Computed values

[r2SCAN] BeCrCm3S7 (space group P63): band centre from the valence band top (filled shells, S 3p) = -2.38 eV
[r²SCAN+rVV10] Cs2NaBiBr6 (space group P21/c): band centre from the valence band top (filled shells, Br 4p) = -1.17 eV
[r²SCAN+U] CsCe2Br7 (space group Pnma, #62): band centre from the valence band top (filled shells, Br 4p) = -2.29 eV
[r2SCAN] Ca3Ge2As4 (space group P21/c, #14): band centre from the valence band top (filled shells, As 4p) = -2.05 eV
[r²SCAN+rVV10] Ba4PuS6 (space group R-3c, #167): band centre from the valence band top (filled shells, S 3p) = -1.54 eV
[r²SCAN+rVV10] CsTlCl4 (space group P21/c, #14): band centre from the valence band top (filled shells, Cl 3p) = -0.92 eV
[r²SCAN+rVV10] LaAgSe2 (space group Cc, #9): band centre from the valence band top (filled shells, Se 4p) = -2.37 eV
[r²SCAN+rVV10] KCuP2Se5 (space group P21/c): band centre from the valence band top (filled shells, Se 4p) = -2.99 eV
[r²SCAN+U+rVV10] K2TlCrI6 (space group R-3, #148): band centre from the valence band top (filled shells, Cr 3d) = -2.40 eV, electrons per atom (filled shells, I 5p) = 5.4, band centre from the valence band top (filled shells, I 5p) = -1.58 eV
[r2SCAN] BeMnGa4Se8 (space group P-4): band centre from the valence band top (filled shells, Se 4p) = -2.46 eV
[r²SCAN+rVV10] Rb2BaPaSe4 (space group P2/m, #10): band centre from the valence band top (filled shells, Pa 5f) = -0.90 eV, electrons per atom (filled shells, Se 4p) = 4.9, band centre from the valence band top (filled shells, Se 4p) = -2.57 eV
[r²SCAN+rVV10] CsNdZnSe3 (space group Cmcm): band centre from the valence band top (filled shells, Se 4p) = -1.60 eV
[r²SCAN+U+rVV10] Mn3GeCl8 (space group R-3m, #166): band centre from the valence band top (filled shells, Cl 3p) = -2.95 eV
[r²SCAN+rVV10] CsGeSbTe3 (space group P21/m, #11): band centre from the valence band top (filled shells, Sb 5s) = -8.52 eV, electrons per atom (filled shells, Sb 5p) = 2.6, electrons per atom (filled shells, Te 5s) = 1.8, band centre from the valence band top (filled shells, Te 5s) = -10.88 eV, electrons per atom (filled shells, Te 5p) = 4.5, band centre from the valence band top (filled shells, Te 5p) = -2.27 eV
[r²SCAN+rVV10] BaLaCuSe3 (space group Pnma, #62): band centre from the valence band top (filled shells, Cu 3d) = -1.85 eV, electrons per atom (filled shells, Se 4p) = 5.0, band centre from the valence band top (filled shells, Se 4p) = -2.65 eV
[r2SCAN] Cs2Ni2PaS4 (space group C2/m): band centre from the valence band top (filled shells, Pa 5f) = -1.76 eV, electrons per atom (filled shells, S 3p) = 4.7, band centre from the valence band top (filled shells, S 3p) = -4.08 eV
[r2SCAN] AgInSnS4 (space group Imma, #74): band centre from the valence band top (filled shells, Sn 5s) = -7.82 eV, electrons per atom (filled shells, Sn 5p) = 1.9, electrons per atom (filled shells, S 3p) = 4.7, band centre from the valence band top (filled shells, S 3p) = -2.53 eV
[r²SCAN+rVV10] SrCeAsP (space group R3m, #160): band centre from the valence band top (filled shells, As 4p) = -1.09 eV, electrons per atom (filled shells, P 3p) = 4.1, band centre from the valence band top (filled shells, P 3p) = -1.27 eV
[r²SCAN+rVV10] Bi4As2Se3 (space group P-3m1, #164): band centre from the valence band top (filled shells, As 4p) = -2.34 eV, electrons per atom (filled shells, Se 4p) = 4.5, band centre from the valence band top (filled shells, Se 4p) = -2.57 eV
[r²SCAN+U+rVV10] RbTlFeCl5 (space group C2/c): band centre from the valence band top (filled shells, Fe 3d) = -5.85 eV, electrons per atom (filled shells, Cl 3p) = 5.6, band centre from the valence band top (filled shells, Cl 3p) = -1.82 eV
[r²SCAN+rVV10] RbSiHSe3 (space group C2/m, #12): band centre from the valence band top (filled shells, Se 4p) = -2.32 eV
[r²SCAN+rVV10] FrBaSbS4 (space group P21/m, #11): band centre from the valence band top (filled shells, S 3p) = -1.38 eV
[r²SCAN+rVV10] Cs2Li2ZrTe4 (space group C222, #21): band centre from the valence band top (filled shells, Te 5p) = -1.55 eV
[r²SCAN+rVV10] CsLuNiSe3 (space group P21/m, #11): band centre from the valence band top (filled shells, Ni 3d) = -2.40 eV, electrons per atom (filled shells, Se 4p) = 4.8, band centre from the valence band top (filled shells, Se 4p) = -2.52 eV
[r²SCAN+rVV10] Sb8Se9S3 (space group P-1): band centre from the valence band top (filled shells, S 3p) = -2.70 eV
[r²SCAN+rVV10] NaTlZnCl4 (space group P21/m, #11): band centre from the valence band top (filled shells, Cl 3p) = -1.67 eV
[r²SCAN+rVV10] Nb2AsS10 (space group P21212): band centre from the valence band top (filled shells, S 3p) = -3.70 eV
[r²SCAN+rVV10] Cs2RbAcBr6 (space group P21/c, #14): band centre from the valence band top (filled shells, Ac 5f) = -0.38 eV, electrons per atom (filled shells, Br 4p) = 5.6, band centre from the valence band top (filled shells, Br 4p) = -0.56 eV
[r²SCAN+rVV10] RbKHfTe3 (space group P21/m, #11): band centre from the valence band top (filled shells, Te 5s) = -10.41 eV, electrons per atom (filled shells, Te 5p) = 4.8, band centre from the valence band top (filled shells, Te 5p) = -1.94 eV
[r²SCAN+rVV10] Cs2SrEuSb2 (space group P-4m2, #115): band centre from the valence band top (filled shells, Sb 5s) = -8.56 eV, electrons per atom (filled shells, Sb 5p) = 4.5, band centre from the valence band top (filled shells, Sb 5p) = -1.71 eV
[r2SCAN] Cu2ZnSiTe2Se2 (space group Fmm2, #42): band centre from the valence band top (filled shells, Te 5s) = -11.98 eV, electrons per atom (filled shells, Te 5p) = 4.6, band centre from the valence band top (filled shells, Te 5p) = -3.49 eV, electrons per atom (filled shells, Se 4p) = 4.8, band centre from the valence band top (filled shells, Se 4p) = -4.13 eV
[r2SCAN] BaAuScSe2S (space group Cmcm): band centre from the valence band top (filled shells, Se 4p) = -2.75 eV, electrons per atom (filled shells, S 3p) = 5.0, band centre from the valence band top (filled shells, S 3p) = -3.38 eV